Simulation summary

polar Pca2₁ Hf0.25Zr0.75O2 containing Y on 6.25% of cation sites together with compensating O-site vacancies on 1.56% of O sites, stress-free, one quasi-random Zr23Hf7Y2O63 cell / r2SCAN+rVV10 / lattice constant a: 5.272 Å / lattice constant b: 5.066 Å / lattice constant c: 5.101 Å
Be/Zr co-substituted AlN in the layered hexagonal phase, kept flat, with cation-site fractions of 12.5% and 12.5%, respectively, stress-free, one quasi-random Al36Be6Zr6N48 cell / r2SCAN+rVV10 (remark: not checked against measurements) / lattice constant a: 3.308 Å / lattice constant c: 4.294 Å
beryllium and titanium co-doped zinc blende AlN, 12.5 at.% Be and 12.5 at.% Ti on the cation sublattice, stress-free, one quasi-random Al36Be6Ti6N48 cell / PBEsol (remark: not checked against measurements) / lattice constant a: 4.358 Å
InPd2 (space group No. 62) / PBEsol / lattice constant a: 5.6242 Å / lattice constant b: 4.179 Å / lattice constant c: 8.2518 Å
Cd-doped wurtzite ZnS with Cd on 16.7% of cation sites, stress-free, one quasi-random Zn40Cd8S48 cell / r2SCAN (remark: not checked against measurements) / lattice constant a: 3.865 Å / lattice constant c: 6.332 Å
perovskite BaTiO3 with 1 K at Ba sites and 1 Nb at Ti sites among 8 formula units, one quasi-random cell, stress-free, space group Cm, pseudocubic axes a ≤ b ≤ c / r2SCAN+rVV10 (remark: not checked against measurements) / lattice constant a: 4.006 Å / lattice constant b: 4.006 Å / lattice constant c: 4.010 Å / volume per formula unit: 64.36 Å³ / mean bond angle at the anions that join octahedra: 172.6 degrees / largest deviation of a cell angle from 90°: 0.2 degrees
sphalerite-type ZnS with Mg occupying 41.7% of the cation sublattice, stress-free, one quasi-random Zn28Mg20S48 cell / LDA (remark: not checked against measurements) / lattice constant a: 5.420 Å
Li/Ti co-substituted GaN in the layered hexagonal phase, kept flat, with cation-site fractions of 2.08% and 4.17%, respectively, stress-free, one quasi-random Ga45Ti2LiN48 cell / PBEsol (remark: not checked against measurements) / lattice constant a: 3.313 Å / lattice constant c: 4.696 Å
perovskite CaTiO3 with 2 Nd for Ca and 1 Ca vacancy in 8 formula units, lowest arrangement found, stress-free, space group Pmm2, pseudocubic axes a ≤ b ≤ c / LDA (remark: not checked against measurements) / lattice constant a: 3.768 Å / lattice constant b: 3.780 Å / lattice constant c: 3.818 Å / volume per formula unit: 54.37 Å³
non-centrosymmetric orthorhombic Pca21 Hf0.5Zr0.5O2 with S on 1.56% of the anion positions, stress-free, one quasi-random Hf16Zr16O63S cell / LDA (remark: not checked against measurements) / lattice constant a: 5.214 Å / lattice constant b: 5.016 Å / lattice constant c: 5.019 Å
periodic (101) heterostructure of rutile-structured TiO2 and HfO2, 3 and 1 cation planes in turn, stress-free, space group P21/c, the ideal rutile cell's axes / r2SCAN+rVV10 (remark: not checked against measurements; the rutile cell can't hold a distortion that may lower it) / lattice constant a: 4.636 Å / lattice constant b: 4.653 Å / lattice constant c: 3.021 Å / volume per formula unit: 32.58 Å³ / largest deviation of a cell angle from 90°: 0.2 degrees
zinc and hafnium co-doped zinc blende Al0.75Sc0.25N, 2.08 at.% Zn and 2.08 at.% Hf on the cation sublattice, stress-free, one quasi-random Al34Sc12HfZnN48 cell / LDA (remark: not checked against measurements) / lattice constant a: 4.472 Å
sphalerite-type BeO with Mg occupying 33.3% of the cation sublattice, stress-free, one quasi-random Be32Mg16O48 cell / r2SCAN (remark: not checked against measurements) / lattice constant a: 4.054 Å
rock salt GaN with Mg on 12.5% of the cation sites and Ge on 12.5% of the cation sites, stress-free, one quasi-random Ga36Mg6Ge6N48 cell / r2SCAN+rVV10 (remark: not checked against measurements) / lattice constant a: 4.216 Å
NaCl-type GaN with 37.5% Mg and 12.5% W substitution on the cation sublattice, stress-free, one quasi-random Ga24Mg18W6N48 cell / LDA (remark: not checked against measurements) / lattice constant a: 4.259 Å
rutile TiO2 with 1 Ga for Ti and 1 P for Ti in 16 formula units, lowest arrangement found, stress-free, space group P1, the ideal rutile cell's axes a ≤ b / PBEsol (remark: not checked against measurements; the rutile cell can't hold a distortion that may lower it) / lattice constant a: 4.627 Å / lattice constant b: 4.638 Å / lattice constant c: 2.930 Å / volume per formula unit: 31.43 Å³ / largest deviation of a cell angle from 90°: 0.8 degrees
anatase TiO2/HfO2 (001) superlattice, 5 and 1 cation planes in turn, stress-free, space group C2221, the ideal anatase cell's axes a ≤ b / LDA (remark: not checked against measurements) / lattice constant a: 3.776 Å / lattice constant b: 3.776 Å / lattice constant c: 9.639 Å / volume per formula unit: 34.36 Å³
rock salt AlN with Be on 16.7% of the cation sites and Si on 16.7% of the cation sites, stress-free, one quasi-random Al32Be8Si8N48 cell / LDA (remark: not checked against measurements) / lattice constant a: 3.951 Å
calcium and tin co-doped zinc blende GaN, 25 at.% Ca and 25 at.% Sn on the cation sublattice, stress-free, one quasi-random Ga24Ca12Sn12N48 cell / r2SCAN (remark: not checked against measurements) / lattice constant a: 4.799 Å
rutile-structured TiO2 with 1 indium substituted for titanium and 1 interstitially incorporated lithium per 16 formula units, lowest arrangement found, stress-free, space group P1, the ideal rutile cell's axes a ≤ b / r2SCAN+rVV10 (remark: not checked against measurements; the rutile cell can't hold a distortion that may lower it) / lattice constant a: 4.600 Å / lattice constant b: 4.666 Å / lattice constant c: 2.965 Å / volume per formula unit: 31.82 Å³ / largest deviation of a cell angle from 90°: 0.1 degrees
perovskite SrTiO3 with 4 Ca for Sr in 8 formula units, one quasi-random cell, (111) film clamped to the lattice of SrRuO3, space group P1, pseudocubic axes a ≤ b ≤ c / r2SCAN+rVV10 (remark: not checked against measurements) / lattice constant a: 3.869 Å / lattice constant b: 3.877 Å / lattice constant c: 3.916 Å / volume per formula unit: 58.73 Å³
BaTiO3–BaZrO3 perovskite superlattice with (111) orientation, 1 and 1 cation planes in turn, stress-free, space group Fm-3m, pseudocubic axes a ≤ b ≤ c / PBEsol (remark: not checked against measurements) / lattice constant a: 4.072 Å / lattice constant b: 4.072 Å / lattice constant c: 4.072 Å / volume per formula unit: 67.52 Å³ / mean bond angle at the anions that join octahedra: 180.0 degrees
Ca/Hf co-substituted Al0.67Sc0.33N in the layered hexagonal phase, kept flat, with cation-site fractions of 8.33% and 8.33%, respectively, stress-free, one quasi-random Al24Sc16Hf4Ca4N48 cell / PBEsol (remark: not checked against measurements) / lattice constant a: 3.524 Å / lattice constant c: 4.383 Å
h-BN-like AlN with 33.3% Y substitution on the cation sublattice, layers constrained to be planar, clamped to the wurtzite phase's (0001) plane at +1% biaxial strain, one quasi-random Al32Y16N48 cell / r2SCAN+rVV10 (remark: not checked against measurements) / lattice constant a: 3.379 Å / lattice constant c: 4.816 Å
wurtzite GaN with Be on 4.17% of the cation sites and Hf on 4.17% of the cation sites, stress-free, one quasi-random Ga44Be2Hf2N48 cell / PBEsol (remark: not checked against measurements) / lattice constant a: 3.184 Å / lattice constant c: 5.173 Å
Al- and Mo-codoped o-HfO2 (Pca2₁), Al at 6.25% and Mo at 3.12% of the cation sublattice, stress-free, one quasi-random Hf29Al2MoO64 cell / r2SCAN+rVV10 (remark: not checked against measurements) / lattice constant a: 5.239 Å / lattice constant b: 4.984 Å / lattice constant c: 5.024 Å
rock salt GaN with Be on 8.33% of the cation sites and Si on 8.33% of the cation sites, stress-free, one quasi-random Ga40Be4Si4N48 cell / r2SCAN+rVV10 (remark: not checked against measurements) / lattice constant a: 4.178 Å
polar orthorhombic (Pca21) Hf0.5Zr0.5O2 with Ge on 3.12% of the cation sites and Ce on 3.12% of the cation sites, stress-free, one quasi-random Hf15Zr15GeCeO64 cell / LDA (remark: not checked against measurements) / lattice constant a: 5.210 Å / lattice constant b: 5.001 Å / lattice constant c: 5.023 Å
NaCl-type AlN with 8.33% Mg and 4.17% V substitution on the cation sublattice, stress-free, one quasi-random Al42Mg4V2N48 cell / PBEsol (remark: not checked against measurements) / lattice constant a: 4.073 Å
layered hexagonal (held flat) AlN with Sb on 4.17% of the cation sites, stress-free, one quasi-random Al46Sb2N48 cell / r2SCAN (remark: not checked against measurements) / lattice constant a: 3.322 Å / lattice constant c: 4.200 Å
Pca2_1 ZrO2:Mg with 3.12% Mg on the cation sublattice and 1.56% compensating plus 1.56% uncompensated V_O on the O sublattice, stress-free, one quasi-random Zr31MgO62 cell / LDA (remark: not checked against measurements) / lattice constant a: 5.198 Å / lattice constant b: 5.011 Å / lattice constant c: 5.035 Å
NaCl-type AlN with 25% Zn and 25% Sn substitution on the cation sublattice, stress-free, one quasi-random Al24Zn12Sn12N48 cell / PBEsol (remark: not checked against measurements) / lattice constant a: 4.278 Å